DFT results

Ni5Ag3 (Fmmm), -2.4% uniaxial deformation along [100]; r2SCAN; longest distance from Ni to its first shell of neighbours 2.879 Å; mean transverse strain 0.874 %
La4PdAg3 (Pmm2); HISS+SOC; density of states within about 0.2 eV of the Fermi level 0.718 states/eV per atom